Within r2SCAN+rVV10, the reaction Mo(CO)6 → MoC6O6* (in which the surface's O-H bond parts) on hydroxylated monoclinic HfO2(-111), with 2.3 terminal OH and 2.3 bridging OH per nm² (1.31 nm² cell) (remark: not checked against measurements) is found to have an energy of the adsorbed products relative to the separated reactants of -1.20 eV.